DFT results

At the EAM (force field) level, Co₆PdPt₅ [Immm, No. 71] shows a Hill-averaged shear modulus G_H of 66.41 GPa, an aggregate Young's modulus Y (VRH) of 181.9 GPa, an ω_max(Γ) of the simulation cell of 250.5 cm-1, a Poisson's ratio (Hill) of 0.370, a longitudinal sound velocity v_l (polycrystalline) of 4.567 km s⁻¹ and a polycrystalline transverse sound velocity of 2.077 km s⁻¹.